Calculated properties

1. hydrogen-passivated silicon (001) 2×1 surface with one buried C atom just under the reaction site, reaction PH3(g) + H* → PH2* + H2(g) (exchange with a surface group; the two bonds swap partners) at a surface Si atom, A = 2.36 nm² per surface cell: transition-state theory on RPBE//r2SCAN+rVV10 (remark: not checked against measurements) log10 of the reaction rate per free site in s⁻¹ from the gas at 1 Torr and 400 °C -14.4, log10 of the reaction rate per free site in s⁻¹ from the gas at 1 Torr and 600 °C -10.4, log10 of the reaction rate per free site in s⁻¹ from the gas at 1 Torr and 800 °C -7.8, log10 of the reaction rate per free site in s⁻¹ from the gas at 1 Torr and 1000 °C -6.0
2. the reaction cyclo[SiSiSi]* → SiSiSi* on Ru(10-15): harmonic transition-state theory on optB88-vdW//rev-vdW-DF2 (remark: the same calculation in rev-vdW-DF2 missed its lab check on barriers; an adsorbate's atoms are at most weakly bonded to each other) log10(kf/s⁻¹) at 200 °C 3.3, log10(kf/s⁻¹) at 300 °C 5.0, log10(kf/s⁻¹) at 400 °C 6.1, 300 °C reverse rate constant, log10(k/s⁻¹) -2.5
3. amorphous indium gallium zinc oxide with an atomic ratio of In:Ga:Zn = 1:2:1, Ga atom (bonded to 5 O; 3.67 Å from the defect) at an O vacancy (charge +2; the missing O was bonded to 1 Ga and 3 Zn; nearest metals Zn at 2.2 Å, Zn at 2.4 Å, Ga at 2.7 Å, Zn at 2.9 Å and In at 3.5 Å): HSE06 on r2SCAN geometries (remark: such values missed their lab check; a learned potential made the glass) ⁷¹Ga C_Q -10.8 MHz
4. amorphous indium gallium zinc oxide with an atomic ratio of In:Ga:Zn = 4:1:1, H atom (neighbours Zn at 1.81 Å (which has 4 O); nearest O at 1.86 and 2.51 Å) with the most spin in its sphere at interstitial H (charge 0; as H on metal; nearest metals Zn at 1.8 Å, Zn at 2.3 Å, Zn at 2.3 Å, Ga at 2.3 Å and Ga at 2.5 Å): LAK on r2SCAN geometries (remark: a learned potential made the glass; the structure isn't a minimum in HSE06; this form is never the stable one in HSE06) one-third of the trace of the ¹H hyperfine tensor 915 MHz, A_min(¹H) (hyperfine principal value of smallest magnitude) 913 MHz, second-strongest principal hyperfine coupling to the hydrogen-1 nucleus 914 MHz, ¹H HFCC (largest-magnitude principal component) 918 MHz